| compound | symmetry | case | functional | remark | principal component of A(⁶⁷Zn) with the smallest absolute value [MHz] | ⁶⁷Zn HFC tensor eigenvalue of intermediate magnitude [MHz] | ⁶⁷Zn HFC tensor eigenvalue of greatest magnitude [MHz] |
|---|---|---|---|---|---|---|---|
| ZnO (zinc oxide) | - | Ru-for-Zn substitution, charge +3, spin 1/2, about Cs symmetry, nucleus: Zn with 4 O at 1.96 to 2.08 Å, 3.42 Å from the atom with the most spin | HSE06 | the isotropic part lacks core polarization | 2.23 | 2.47 | 4.85 |
| InGaZnO4 (IGZO) | #10 | O-Al pair (O_i–Al_Zn), Ga and Zn ordered in rows, charge 0, spin 1/2, about C1 symmetry, nucleus: Zn with 5 O at 2.00 to 2.22 Å, 2.38 Å from the atom with the most spin | HSE06 | this charge is never the stable one; the isotropic part lacks core polarization | -4.85 | -8.63 | -10.1 |